1. In3AlAs4 (Cm): PBEsol volume 26.7 Å3/atom